Computed values

Zr3MgN in Pmmm, #47 | DFT-PBEsol | resistivity ρ at 300 K 31.6 μΩ·cm
osbornite (TiN), +2.4% biaxial strain in the (111) plane, other dimensions held | DFT-PBEsol | resistivity ρ at 300 K 18.3 μΩ·cm [measured: unstrained TiN (face-centred cubic, Fm-3m): resistivity = 25 μΩ cm (298 K)]
AgCu2 in Cmcm, #63, on the lattice of Cu2In | DFT-PBEsol | resistivity ρ at 300 K 4.6 μΩ·cm
Mo2CoB2 in Immm | DFT-PBEsol | resistivity ρ at 300 K 19.1 μΩ·cm
MoTaN2 in Pmm2, #25 | DFT-PBEsol | resistivity ρ at 300 K 20.1 μΩ·cm
AlZnTa in P4/nmm, #129, on the lattice of TaAuAl | DFT-r2SCAN | resistivity ρ at 300 K 26.4 μΩ·cm
Cu3Li in Pmm2, #25 | DFT-r2SCAN | resistivity ρ at 300 K 4.5 μΩ·cm
Zr2C in P-31m, #162 | DFT-PBEsol (remark: doubtful) | resistivity ρ at 300 K 180.7 μΩ·cm
Ga3Ni2Sr in P6/mmm, #191 | DFT-PBEsol | resistivity ρ at 300 K 31.2 μΩ·cm
CaF2-type NiSi2, +2% uniaxial strain along [110] | DFT-PBEsol | resistivity ρ at 300 K 11.0 μΩ·cm [measured: unstrained NiSi2 (Fm-3m): resistivity = 50 μΩ cm]
MoNb in Fd-3m, #227, on the lattice of VMo | DFT-r2SCAN | resistivity ρ at 300 K 3.4 μΩ·cm
AgAuCa2 in Fm-3m, #225 | DFT-r2SCAN | resistivity ρ at 300 K 11.8 μΩ·cm
In3ZnBa2 in Cm, #8, on the lattice of Ba2MgIn3 | DFT-r2SCAN | resistivity ρ at 300 K 80.5 μΩ·cm
TaScMg in I4mm, #107 | DFT-r2SCAN | resistivity ρ at 300 K 55.7 μΩ·cm
CoGe2 in Pnnm, #58 | DFT-PBEsol | resistivity ρ at 300 K 33.1 μΩ·cm [measured: CoGe2 (phase not stated): resistivity = 35 μΩ cm]
Ti3MoRu2 in P4/mmm | DFT-r2SCAN | resistivity ρ at 300 K 14.0 μΩ·cm